At the CCSD(T)//ωB97X-D3(BJ) level, the gas-phase ion-pair formation e⁻ + SiHEt2 → SiEt2⁺ + H⁻ + e⁻ (remark: not checked against measurements) shows a 0 K thermochemical threshold energy of 9.70 eV.
At the B2GP-PLYP-D3(BJ)//ωB97X-D3(BJ) level, the gas-phase dissociative electron attachment e⁻ + RhMe(CO)2 → RhMe(CO)⁻ + CO (remark: not checked against measurements) shows a 0 K thermochemical threshold energy of 0.11 eV.